Computed values

Ge1 Mn1 Ni6(100) surface in P4/mmm, half a layer of NiGe termination above 2 Ni
functional: DFT (r2SCAN)
azimuthally averaged tensile surface stress: 2.0 N/m